r2SCAN meta-GGA predicts that tetragonal CdGa2O4 [No. 111] (biaxial ε_∥ = +2.4%, (001) plane) has an atomic volume of 14.4 A^3/atom.